As measured, AlN (P63mc) has an ionisation energy of 9.5 eV (air-exposed epitaxial film, unchanged after sputter and anneal, synchrotron ARUPS). Calculations on the (110) surface of AlN in F-43m (15.5 Å film) with DFT-PBE yield an ionisation energy of 5.61 eV.